Relaxed structures from a DFT study of the reaction SiH2I2* → SiHI2* + H* on Ru/Si-terminated CsCl-type RuSi(110) precovered with 2.1 tmm per nm²

They can include metastable forms and reference structures, such as a clean host or a free molecule. Learned potentials proposed many of the starting structures, and made any amorphous part.

A slab (C8H12Ru32Si32), relaxed in rev-vdW-DF2 with the first 32 atoms held:
84
Lattice="10.1525 0 0 -3.3842 9.5719 0 0 0 22.5" pbc="T T F"
Ru 0.846 1.196 6
Si 3.384 1.196 6
Ru 5.922 1.196 6
Si 8.46 1.196 6
Si 0 3.59 6
Ru 2.538 3.59 6
Si 5.076 3.59 6
Ru 7.614 3.59 6
Ru -0.846 5.982 6
Si 1.692 5.982 6
Ru 4.23 5.982 6
Si 6.768 5.982 6
Si -1.692 8.375 6
Ru 0.846 8.375 6
Si 3.384 8.375 6
Ru 5.922 8.375 6
Si 0 0 8.072
Ru 2.538 0 8.072
Si 5.076 0 8.072
Ru 7.614 0 8.072
Ru -0.846 2.393 8.072
Si 1.692 2.393 8.072
Ru 4.23 2.393 8.072
Si 6.768 2.393 8.072
Si -1.692 4.786 8.072
Ru 0.846 4.786 8.072
Si 3.384 4.786 8.072
Ru 5.922 4.786 8.072
Ru -2.538 7.179 8.072
Si 0 7.179 8.072
Ru 2.538 7.179 8.072
Si 5.076 7.179 8.072
Ru 0.846 1.196 10.075
Ru 5.921 1.196 10.105
Ru 2.564 3.545 10.092
Ru 7.583 3.613 10.09
Ru -0.847 5.982 10.073
Ru 4.23 5.982 10.067
Ru 0.878 8.35 10.091
Ru 5.896 8.42 10.091
Si 3.359 1.176 10.186
Si 8.484 1.215 10.187
Si 0.02 3.604 10.153
Si 5.04 3.611 10.238
Si 1.722 5.965 10.205
Si 6.737 5.998 10.205
Si -1.714 8.359 10.154
Si 3.42 8.352 10.241
Si 5.001 0.006 12.12
Si 6.844 2.385 12.12
Ru -0.789 2.455 12.097
Ru 0.847 4.795 12.111
Ru 7.607 7.169 12.112
Ru -0.904 9.506 12.097
Ru 7.609 0.072 12.24
Ru 4.232 2.319 12.24
Si 1.721 2.401 12.209
Ru 5.894 4.7 12.239
Ru 2.566 7.257 12.24
Si 6.738 9.56 12.21
Si -1.692 4.797 12.285
Si -0.003 7.165 12.284
Si 3.307 4.939 12.753
Si 5.149 7.016 12.757
C 5.818 4.092 14.391
C 2.637 7.853 14.397
C 7.572 0.282 14.52
C 4.271 2.089 14.52
C 4.493 3.477 14.515
C 3.962 8.465 14.523
H 6.639 3.406 14.639
C 3.338 4.41 14.612
C 5.116 7.534 14.62
H 1.815 8.538 14.643
H 8.549 0.645 14.847
H 6.743 0.943 14.764
H 5.103 1.43 14.761
H 3.295 1.722 14.844
H 2.402 3.911 14.897
H 6.051 8.029 14.911
H 5.922 5.022 14.961
H 2.532 6.92 14.96
H 3.54 5.237 15.307
H 4.912 6.699 15.303
